cubic Laves phase Ir2Y | LDA | near-Fermi-level density of states (DOS, window half-width ≈ 0.2 eV) 0.574 states/eV per atom
RuRhNiAl3 [P4mm] | PBEsol | bulk modulus 199 GPa